Simulation summary

Hf2Sb3Te (space group Pnnm) was studied in r2SCAN+rVV10, where its volume equals 24 Å³ per atom.
Within AMSET without the carriers' screening of phonons (r2SCAN's bands fitted to HSE06's, with spin-orbit coupling), Bi4GeTe7 (space group P-3m1) is found to have a rate at which polar phonons scatter holes in the pure crystal at 600 K of 88.5 per ps.
Within phonons at Γ and the response to a field (r2SCAN), MgHgSi2P4 (space group I-4) is found to have a static permittivity, as AMSET was given it of 12.7 and a polar phonon's effective energy of 34 meV.
Lu2RuCu3Si4 (space group P-4m2) (pair: Cu Ru) was studied in PET-MAD, in a cluster expansion on structures that the potential relaxed and DFT didn't, where its share of antisites at 1000 K by a learned potential's cluster expansion equals 75 % and its ordering energy by a learned potential's cluster expansion equals -4 meV per atom.
LiSr2Fe2N3 (space group C2/c) was studied in HSE06 hybrid DFT, where its calculated band gap equals 1.4 eV.
CuNpSe2 (space group P2_1/c) was studied in r2SCAN meta-GGA, where its energy of formation equals -1.3 eV per atom.
Ca4Nb6O19 (space group I23) was studied in G₀W₀@r2SCAN, where its calculated least direct gap by G0W0, before the exciton equals 3.75 eV.
Within r2SCAN+rVV10, the (001) surface plane of KGe3As3 (space group Pnma) is found to have a surface energy of 0.4 J/m².
Within r2SCAN meta-GGA, HgIn4Te3 (space group P2/c) is found to have a plasma energy in r2SCAN of 2.67 eV, a resistivity at 300 K of a square wire 8 nm wide in r2SCAN of 157.4 μΩ cm, a phonon-limited resistivity at 77 K by Ziman's formula in r2SCAN of 28.72 μΩ cm, a Drude lifetime of the electrons at 300 K of 5.51 fs, a rise of the phonon-limited resistivity with temperature at 300 K in r2SCAN of 0.339 % per K and a ratio of the highest to the lowest resistivity by direction in r2SCAN of 1.18.
cristobalite-like GeSe2 (space group I-42d) was studied in r2SCAN with the gap of HSE06, with independent particles, where its highest principal refractive index at 1310 nm equals 2.79.
Within r2SCAN meta-GGA, ZrNi4P2 (space group P4_2/mnm) is found to have an energy of formation of -0.8 eV per atom.
Ba5Bi2O2 (space group P4/mmm) was studied in r2SCAN meta-GGA, where its shear modulus equals 17 GPa and its Young's modulus equals 44 GPa.